Computed values

Task: estimate the GGA-PBEsol result for YFeCuGe2 in P2_1/m (remark: the magnetic order is undecided).
Answer: largest atomic moment 1.47 μB, magnetisation 0.00 T, size of the spin polarisation at Fermi level 0.00 % and lead of parallel spins over the best other order 0.0 meV per magnetic atom

Task: estimate the r2SCAN meta-GGA result for MnCoP2 in Pmc2_1.
Answer: largest atomic moment 1.79 μB, magnetisation 0.00 T, size of the spin polarisation at Fermi level 0.00 % and lead of parallel spins over the best other order -6 meV per magnetic atom